Simulation summary

With RPBE//rev-vdW-DF2, we obtain for the reaction SiI2N(C(CH3)(NCH3))(CH3)* → Me-amd* + SiI2* on Ni-terminated δ-Ni2Si(100) (axes b < a < c) (Me-amd: N,N'-dimethylacetamidinate) (remark: not checked against measurements; a bond is so stretched that an adsorbate may be little more than its pieces) a reaction energy E_rxn, non-interacting separate adsorbates of -0.41 eV.

Calculations on bond cleavage in CH₃I* yielding CH₃* + I* on ε-TaN(10-11) terminated by N atoms with r²SCAN+rVV10//rev-vdW-DF2 (remark: not checked against measurements) yield a reaction energy E_rxn, non-interacting separate adsorbates of -2.38 eV.

Calculations on Mg on Ge's site in α-quartz GeO2 [P3121] (charge -2, atom: Ge with 4 O at 1.69 to 1.79 Å, 3.2 Å from the defect) with PBEsol ΔSCF on r²SCAN geometries (remark: such values missed their lab check) yield a Ge 2p binding energy shift with respect to the pristine bulk of -1.79 eV.

With r²SCAN with semicore states, we obtain for an In atom (bonded to 5 O at 2.06 to 2.37 Å) in amorphous oxide with a metal composition of In:Ga:Zn = 1:2:1 (no defects, quench #2) (remark: such values missed their lab check, which had only other elements; a learned potential made the glass) a C_Q (e²qQ/h) of ¹¹⁵In of -262 MHz.

With one-shot HSE06 on r²SCAN+rVV10 orbitals and geometries, we obtain for a free-standing ZrO₂ slab (parent phase: polar orthorhombic Pca21, orientation: (011), cation layers: 8) (polar direction c, 38 Å² surface cell with 2 H⁺ attached to the negative face and 2 OH⁻ to the positive face) (remark: not checked against measurements; includes the effect of the field from its faces' net charge; rough, as the bare film leaves this phase) an E(products) − E(reactants) per pair of charges put on the faces when the bare slab takes up H₂O of -0.409 eV.

With r²SCAN+rVV10, we obtain for zincblende Al₀.₆₇Sc₀.₃₃N with 4.17% Y cation substitution (fully relaxed, single Al₃₀Sc₁₆Y₂N₄₈ SQS) (remark: not checked against measurements) an energy relative to the wurtzite phase of 123.7 meV per formula unit.

Calculations on tricarbonyl(trimethylenemethane)ruthenium adsorbed on a full inhibitor layer of benzotriazole (bound by benzotriazole → C6H5N3*; 1.9 per nm²) on clean Ru(0001) (1.57 nm² supercell) with transition-state theory on rev-vdW-DF2//r²SCAN+rVV10 (remark: not checked against measurements; with estimated vibrations) yield an activation energy for molecular desorption from the Arrhenius equation at 250 °C of 0.55 eV, a lg(k_des/s⁻¹), molecular desorption, T = 150 °C of 11.0, a lg(k_des/s⁻¹), molecular desorption, T = 250 °C of 12.3 and a lg(k_des/s⁻¹), molecular desorption, T = 350 °C of 13.1.

With r²SCAN-D4//ωB97X-D3(BJ), we obtain for the gas-phase protolysis PtCl2(CO)2 + N2H4 → Pt(NH2NH)Cl(CO)2 + HCl (remark: the same calculation in ωB97M-V missed its lab check on transition metals' reaction enthalpies) an enthalpy change of the reaction at 298 K of 47.1 kJ mol⁻¹.

With RPBE ΔSCF on r²SCAN+rVV10 geometries, we obtain for a Cl atom (bonded to Si, and to Ru of the surface; one of 2 alike) of intact adsorbed SiHCl3 on bare RuAl(110) (coverage 1.00 per nm²) (remark: not checked against measurements; at best metastable, as a reacted form is lower) a Cl 2p3/2 binding energy shift relative to Cl bonded to Si in gas-phase SiHCl₃ (work function of the adsorbate-free surface added) of -1.34 eV.

Calculations on the C_O–Fᵢ center in monoclinic hafnium oxide [P2₁/c] (charge 0, spin 1/2, on the O site with 3 Hf at a mean 2.08 Å, about C1 symmetry, nucleus: F with 3 Hf at 2.17 to 2.45 Å and 1 O at 2.48 Å, part of the defect, 2.53 Å from the atom with the most spin) with HSE06 (remark: a lower, rearranged state exists) yield a net spin within the atom's Voronoi cell of 0.028 electrons, a s-orbital spin population in the atom's PAW sphere of 0.002 electrons and a p contribution to the site's PAW-sphere spin magnetisation of 0.014 electrons.

Calculations on Cu on Si's site in zinc-blende SiGe [F-43m] (an ordered alloy, charge -2, spin 1/2, about Cs symmetry, nucleus: Ge with 1 Cu at 2.36 Å and 3 Si at 2.38 to 2.41 Å, with the most spin) with DD-PBE0 on HSE06 geometries (remark: the isotropic part lacks core polarization) yield an isotropic ⁷³Ge hyperfine constant of -77.9 MHz and an anisotropic ⁷³Ge hyperfine coupling constant b (A∥ = a + 2b) of -8.90 MHz.

With r²SCAN+rVV10, we obtain for the reaction [C6H4N3]* + Ru(tmm)(CO)3 → [C6H4N3]Ru(tmm)(CO)2* + CO (Ru(tmm)(CO)3 = tricarbonyl(trimethylenemethane)ruthenium) at a full inhibitor layer of benzotriazole (bound by benzotriazole → C6H4N3* + ½ H2; 4.7 per nm²), less one molecule per cell, on clean Cu(111) (1.48 nm² supercell) (remark: not checked against measurements) an ETS relative to the separated reactants of 1.43 eV, a surface reaction barrier starting from the adsorbed state of 2.00 eV, a reaction energy from the separated reactants to the adsorbed products of 0.26 eV and an overall energy change of reaction from isolated reactants to isolated products of 1.22 eV.

With r²SCAN+rVV10, we obtain for triethylaluminium adsorbed on a full inhibitor layer of aniline (bound by aniline → C6H6N* + ½ H2; 2.6 per nm²), less one molecule per cell, on clean Mo(110) (1.54 nm² supercell) a nearest-neighbor distance from the molecule's C to surface Mo of 2.58 Å, a nearest-neighbor distance from the molecule's Al to surface Mo of 2.80 Å, a vertical distance of the precursor's Al above the undisturbed layer's highest heavy atom of -0.1 Å and a Q_Bader(adsorbate) of -0.34 e.

With binary-encounter-Bethe (BEB) theory on Hartree-Fock orbitals with an ωB97M-V threshold, we obtain for gaseous Mo(EtCp) (name: (ethylcyclopentadienyl)molybdenum) (remark: not checked against measurements; Hartree-Fock's electronic state may differ from DFT's) an ionization rate constant Kiz for Maxwellian electrons at Te = 2 eV of 2.3e-15 m³/s, an ionization rate constant Kiz for Maxwellian electrons at Te = 3 eV of 1e-14 m³/s, an ionization rate constant Kiz for Maxwellian electrons at Te = 5 eV of 4.4e-14 m³/s and an ionization rate constant Kiz for Maxwellian electrons at Te = 10 eV of 1.8e-13 m³/s.

Calculations on SiF₂CH₃* -> SiFCH₃* + F* on IrSi(011) with Si termination, in the b < a < c setting with optB88-vdW//rev-vdW-DF2 (remark: not checked against measurements) yield a reaction energy E_rxn, non-interacting separate adsorbates of -0.52 eV.

With r2SCAN, we obtain for wurtzite AlN with Ca on 8.33% of the cation sites and Sn on 8.33% of the cation sites (stress-free, one quasi-random Al40Ca4Sn4N48 cell) (remark: the same calculation in r2SCAN+rVV10 missed its lab check) an in-plane optical dielectric constant (perpendicular to c) of 4.55 and an electronic contribution-only relative permittivity ε∞,33, 3 ∥ c of 4.75.

Calculations on NH2 adsorbed on hydroxylated hexagonal La2O3(0001), with 10.0 OH per nm² (coverage 0.83 per nm², intact) with rev-vdW-DF2//r²SCAN+rVV10 (remark: not checked against measurements; one of several forms of this termination; the surface is metastable, as it has a lower form) yield an adsorption energy E_ads (negative = exothermic) of -0.68 eV.

Calculations on an O vacancy at the 180° domain wall on (100) in polar orthorhombic (Pca2₁) Hf₀.₅Zr₀.₅O₂ (tetragonal displacement pattern kept, polar layers unshifted, cations ordered on alternate (001) planes, 0 charge state, defect at (x, y, z) = (0.25, 0.75, 0.25) of the nonpolar parent cell, 3-fold O site, areal defect density 1/(51 Å²) on the wall) with r²SCAN+rVV10 (remark: not checked against measurements) yield an absolute energy difference between the two domains of 0.025 eV.

Calculations on B migration by the interstitial mechanism in alpha-Ti [P63/mmc] (path: the lowest for long-range travel within one plane) with PBEsol yield a diffusion barrier of 1.02 eV.

With PBEsol + Boltzmann transport with a constant mean free path, we obtain for cubic Laves phase LaAl₂ [Fd-3m] (crystal structure from r2SCAN) (remark: the same calculation in r2SCAN missed its lab check) an ordinary RH at 295 K (low-field limit, negative if electron-like) of 1.95 ×10⁻¹⁰ m³/C.

Calculations on the gas-phase reaction Si(CH2Ph)Cl3 → SiCl3 + CH2Ph with r²SCAN-D4//PBE0-D3(BJ) yield a BDE_298 of 300.1 kJ mol⁻¹.

With binary-encounter-Bethe (BEB) theory on Hartree-Fock orbitals with an ωB97M-V threshold, we obtain for gaseous Sn(NCO)4 (name: tetrakis(isocyanato)tin) (remark: not checked against measurements) an ionization rate constant Kiz for Maxwellian electrons at Te = 2 eV of 1.3e-16 m³/s, an ionization rate constant Kiz for Maxwellian electrons at Te = 3 eV of 1.5e-15 m³/s, an ionization rate constant Kiz for Maxwellian electrons at Te = 5 eV of 1.3e-14 m³/s and an ionization rate constant Kiz for Maxwellian electrons at Te = 10 eV of 8.8e-14 m³/s.

With r²SCAN+rVV10, we obtain for single Re atom on unsupported 1H-phase WS₂ monolayer with one W atom removed (adatom binding site, substrate supercell of 80 atoms) (remark: the spin state depends on the k-mesh) an absolute HOMO level on the vacuum scale, atom side of -4.29 eV and an E_LUMO − E_vac (atom side) of -4.06 eV.

With r²SCAN+rVV10//rev-vdW-DF2, we obtain for the reaction Ru(dmbd)(CO)* → Ru(CO)* + dmbd* on Ru/Si-terminated CsCl-type RuSi(110) (dmbd: 2,3-dimethylbutadiene) (remark: the same calculation in rev-vdW-DF2 missed its lab check) a reaction barrier measured from the adsorbed reactant of 2.01 eV.

With rev-vdW-DF2, we obtain for the reaction 5 Al(CH3CH(CH2)CH3)3(g) + 2 Co(CO)3(NO)(g) → Co2Al5(s) + 15 CH3C(CH2)CH3(g) + 6 CO(g) + 15/2 H2(g) + 2 NO(g) (remark: this method missed its lab check, putting depositions too far uphill) a ΔE_rxn (electronic) of 14.88 eV, a reaction free energy at 200 °C with each gas at 1 bar of -3.78 eV, a reaction free energy at 300 °C with each gas at 1 bar of -7.14 eV and a reaction free energy at 400 °C with each gas at 1 bar of -10.49 eV.

Calculations on the formation of Al(CH₃)* and CH₃CH(CH₃)O* from Al(CH₃CH(CH₃)O)(CH₃)* on the Al₃Ti(110) surface terminated by aluminum with harmonic transition-state theory on rev-vdW-DF2 (remark: this method missed its lab check on barriers; the saddle has no imaginary mode on a rigid slab) yield a log10 k_fwd (s⁻¹) at 200 °C of 6.9, a log10 k_fwd (s⁻¹) at 300 °C of 7.9, a log10 k_fwd (s⁻¹) at 400 °C of 8.6 and a log₁₀(k_−1/s⁻¹), reverse step, per site with θ = 1 for each reacting adsorbate, T = 300 °C of 10.5.

With r2SCAN, we obtain for Si substituting for Ni at the metastable form of the coincidence interface of Si-terminated NiSi2(111) with N-terminated TiN(111) (one antisite atom per 0.88 nm², matched at 7:12 surface cells, rotated by 10.9°, TiN strained by -2.8% and -2.8%) (remark: this method missed its lab check; an idealized interface, with no sites tried inside the TiN; the clean interface may be only metastable; the conductor would break within itself first; the fracture surfaces are metastable) a Rice–Wang cohesion change ΔW_sep per antisite atom on the TiN fracture surface (negative means embrittling, positive means strengthening) of -1.08 eV and a ΔW_sep per area (antisite on the TiN fracture surface) of -0.20 J m⁻².

Calculations on the gas-phase dissociation InMe2(NH3) → InMe2 + NH3 with ωB97M-V//ωB97X-D3(BJ) (remark: not checked against measurements) yield a ΔE_diss(0 K) of 0.50 eV.

With rev-vdW-DF2 on r²SCAN+rVV10 geometries, we obtain for one NH3 molecule in a-Si:H with C_H = 10 at.% (simulation cell: H₁₂Si₁₀₈) (at one supercell's bottleneck, with a closest N–Si contact of 1.89 Å and its centre 1.01 Å from the nearest atom of the empty host) (remark: not checked against measurements; a learned potential made the glass; bonds of the glass change; for the intact gas, which may also react with the glass; the gas only turns or shifts at the saddle; the barrier is only a lower bound for its path; a lower path may be missing; the top is approximate, as no saddle converged) an activation energy for permeation, from the gas phase to the top of the easiest path through the glass of 3.68 eV and an activation energy for diffusion, from the most stable site to the top of the easiest path through the glass of 4.83 eV.

With r²SCAN+rVV10, we obtain for single Co atom on freestanding pristine monolayer WSe₂ in the 1H phase (transition state for permeation through the layer) a distortion energy of the sheet of 3.25 eV.

With scalar-relativistic r²SCAN, we obtain for a gaseous I(g) atom (spin-polarized, lowest-energy state found) a net number of unpaired spins of 1 and a highest occupied orbital energy of -7.00 eV.

Calculations on a shorted capacitor of wurtzite Al0.67Sc0.33N (0001) between Pt(111) electrodes (8 cation planes thick, ordered alloy with zigzag chains of the rarer cation, fcc Pt strained to fit the film, abrupt single-domain model, with 1/3 N removed for each outermost cation at its top interface) with RPBE on r²SCAN+rVV10 geometries (remark: not checked against measurements; a band edge may be pinned at the Fermi level) yield an average electron barrier of the two contacts, poled up minus poled down of -0.90 eV.